Computed values

compound  space group  case  theory  remark  result
Ba2CuN2  I4/mmm  Sr substituting for Ba, 1 in 10  hybrid DFT (HSE06)  -  density of states within about 0.4 eV of the Fermi level 0.478 states/eV per atom
tetragonal Ir2RhCo4Ni  P4/mmm, tetragonal  neutral v_Ir (next to 8 Co and 4 Ni), 32-atom supercell, referenced to the pure elements  DFT (r2SCAN)  -  formation energy 1.84 eV
(11-20) trigonal ordered W0.5Mo0.5AlN2 surface  P3m1, trigonal  slab thickness = 4.5 Å  r²SCAN+SOC  doubtful: it includes the strain energy of another functional's geometry  surface energy 1.81 J/m2
orthorhombic ordered LaScHf0.5Zr0.5Pt2  C222, orthorhombic  -  vdW-DF-cx  -  formation energy -0.95 eV/atom
K3ScTa2O9  P-3m1  Zr substituting for Ta, 1 in 6  PET-OMAD-S (machine-learned potential)  -  substitution energy 1.71 eV
tetragonal ZrPd5As  P4/mmm, tetragonal  neutral v_Zr, 28-atom supercell, referenced to the pure elements  DFT (PBEsol)  -  formation energy 3.47 eV
Ga4N3P  Pmn21  neutral N vacancy (site 2 of 2), 32-atom cell  hybrid DFT (HSE06)  -  theoretical gap between filled and empty levels 0.000 eV
hexagonal TiCrIr6  P-6m2, hexagonal  neutral Cr_Ir (site 2 of 2), periodic cell with 24 atoms  r²SCAN+rVV10  doubtful: the cells may be in different spin or electronic states, so their differences needn't come from the stated change  density of states within about 0.4 eV of the Fermi level 0.632 states/eV per atom; net spin moment of the cell 4.463 μB
PdAuBi6  R-3  neutral Bi-on-Au antisite, 32-atom cell  HSE03  -  density of states within about 0.4 eV of the Fermi level 0.481 states/eV per atom
(1 1 0) cubic TaMnCo2 surface  Fm-3m, cubic  slab thickness = 6.2 Å  DFT (r2SCAN)  -  mean distance to the nearest neighbour 2.495 Å; distance between the film's outermost nuclei 4.370 Å; shortest distance between two atoms 2.427 Å
monoclinic zinc tungstate  -  Co_Zn, sublattice concentration 1/8  LDA+U  -  net spin moment of the cell 3 μB; largest spin moment on one atom 2.660 μB
monoclinic Hg3S2Te  Cc, monoclinic  -  PET-OMAD-S (machine-learned potential)  -  formation energy -0.16 eV/atom